r2SCAN+rVV10//rev-vdW-DF2 predicts that CH$_{2}$/ScSi(010) (Sc/Si-terminated, axis convention c < a < b) (remark: the same calculation in rev-vdW-DF2 missed its lab check; the program warned about an electronic state) has a ΔE$_{form}$ (ref. CH$_{4}$(g) and H$_{2}$(g)) of 1.21 eV.
HISS gives H at an interstitial site near the interface between (1$\bar{1}$00)-oriented 4H-SiC and its SiO$_{2}$ overlayer (2.3 Å into the amorphous SiO2 from interface 1, bonded to 1 O at charge +1, bonded to 1 O at charge -1, Fermi level at the VBM of 4H-SiC, against H2 molecules) (remark: one site in one model; its depth differs with its charge; not checked against measurements) an E^f (q = +1) of -1.30 eV.